Q: What does optB86b-vdW on r2SCAN geometries give for dissolved Bi in CoSi2 in Fm-3m (rich limits set by the pure elements or spontaneous vacancies, ignoring other compounds) (remark: the same calculation in r2SCAN missed its lab check; this route is in doubt)?
A: The activation energy for Si-vacancy-mediated diffusion at equilibrium under Co-rich conditions, referenced to the most stable site is 1.93 eV and the activation energy for Si-vacancy-mediated diffusion at equilibrium under Si-rich conditions, referenced to the most stable site is 2.60 eV.

Task: estimate the rev-vdW-DF2 result for H2 adsorbed on Al-terminated γ-TiAl(110) precovered with 10.2 CH3 per nm² (supercell area of 1.37 nm²) (remark: the surface itself rearranges; the layer rearranges into a lower form than its reference; the layer has a lower arrangement that the search missed; may include a further rebuilding of the surface).
Answer: internal H-H bond length of the adsorbate 0.75 angstrom

Task: estimate the r2SCAN+rVV10 result for the reaction Na-O + H2 → Na-H + H-O of one molecule with one Na-O bond in amorphous Na2Si2O5 (at one 2.34 Å bond picked for a low transition state and for a low product, with the attacked Na bonded to 4 O, and the leaving O to 1 Si and 3 Na at angles of 101°, 104° and 135° to the bond) (remark: not checked against measurements; a learned potential made the glass; the search is unsure in glasses with a metal).
Answer: reactant complex energy with respect to the isolated molecule and the empty glass -0.14 eV

Q: What does PBEsol ΔSCF on r2SCAN+rVV10 geometries give for a C atom (in C10H24N3O3W; bonded to 3 H and N) of the adsorbed product of the step O-W(NtBu)2(NMe2)* + O3 → O-W(NtBu)2(NMeCH2-OOOH)* (earlier: W(NtBu)2(NMe2)2 binds at O-H and loses NMe2 as HNMe2) on low-cristobalite SiO2 (101) facet terminated by single silanols at 4.9/nm² (adsorbed at a surface density of 0.61 × 10¹⁴ per cm²) (remark: not checked against measurements; the product may have lower forms)?
A: The C 1s CLS vs. C bonded to 3 H and N in the free W(NtBu)2(NMe2)2 molecule is 0.34 eV.

Q: What does r2SCAN meta-GGA give for P on Sb's site at the Sb core of the 90° Shockley partial in GaSb in F-43m (Burgers vector 1/6⟨112⟩, line along ⟨110⟩, glide plane (111), core structure: glide set, with the double-period reconstruction, one defect per 17.3 Å of line)?
A: The shortest interatomic distance to P at the core in charge state 0 is 2.36 angstrom, the q_Löwdin(P) at the dislocation core, defect charge q = 0 is -0.04 e, the distance of the lowest-energy site from the dislocation core centre, charge state 0 is 4.9 angstrom and the excess Voronoi volume of its most stable site in the clean dislocation core, for charge state 0 is -5.3 %.

Task: estimate the r2SCAN with HSE06 band edges result for an Au_i center in α-AlF3 (remark: a lower state may be missing; a charge may not be stable; such peaks were too low in GaN).
Answer: luminescence band maximum for radiative capture of a hole by the defect with charge 0 5.56 eV

Q: What does harmonic transition-state theory on r2SCAN+rVV10//rev-vdW-DF2 give for the reaction SiH3N(CH3)2* → SiH2N(CH3)2* + H* on Ni/Si-terminated NiSi(111) precovered with 1.9 (EtCp) per nm² (supercell area of 1.54 nm²) (remark: the same calculation in rev-vdW-DF2 missed its lab check on clean surfaces' barriers; the saddle has no imaginary mode on a rigid slab; the saddle is mainly another motion than the bond's breaking; may be too fast, as any rise to the separated fragments isn't counted)?
A: The log10(kf/s⁻¹) at 200 °C is 11.5, the log10(kf/s⁻¹) at 300 °C is 11.7 and the log10(kf/s⁻¹) at 400 °C is 11.8.

Task: estimate the transition-state theory on r2SCAN+rVV10 result for one adsorbed Ga atom on the bare (110) surface of InP (remark: this method missed its lab check on barriers).
Answer: single-path hopping rate in the second most favourable direction at 25 °C 120000 s⁻¹, single-path hopping rate in the second most favourable direction at 100 °C 3.4e+06 s⁻¹, single-path hopping rate in the second most favourable direction at 250 °C 1.5e+08 s⁻¹ and single-path hopping rate in the second most favourable direction at 400 °C 1.2e+09 s⁻¹

Q: What does LAK on r2SCAN geometries give for an O atom (bonded to 2 In and 2 Zn; 2.84 Å from the defect) at two interstitial H from a split H2 (charge 0; as one H on metal and a hydroxyl; the metals nearest to either H are Zn at 1.6 Å, Zn at 2.4 Å, Zn at 2.5 Å, In at 2.6 Å and In at 2.7 Å) in amorphous In-Zn-O with In:Zn = 1:5 (remark: such values missed their lab check; a learned potential made the glass; includes a lasting rearrangement of the glass)?
A: The ¹⁷O quadrupole coupling constant (C_Q) is 3.69 MHz.

Q: What does r2SCAN meta-GGA give for an O atom (bonded to 3 In; 2.89 Å from the defect) at interstitial H (charge -1; as H on metal; nearest metals Ga at 1.7 Å, Zn at 1.9 Å, Zn at 2.6 Å, Ga at 3.1 Å and Ga at 3.3 Å) in amorphous In-Ga-Zn oxide (In:Ga:Zn = 1:4:1) (remark: such values missed their lab check; a learned potential made the glass; usually not the lowest form at this charge)?
A: The ¹⁷O quadrupole coupling constant (C_Q) is 3.99 MHz and the ηQ is 0.80.

Q: What does r2SCAN + T-matrix give for an O_i center in GaAs (charge state -2) (remark: not checked against measurements; the defect's scattering is probably a little low; a charged defect's resonance can depend on the cell's size)?
A: The lowest phonon scattering resonance frequency (sharp or broad) from phase-shift analysis is 2.6 THz.

Q: What does r2SCAN meta-GGA give for wz-BeO with a cation-site Mg concentration of 4.17% (fully relaxed, one Be46Mg2O48 SQS, uniform switching through the layered hexagonal (P6_3/mmc) structure)?
A: The Psp (half the switching charge along c) is 121.1 μC cm⁻².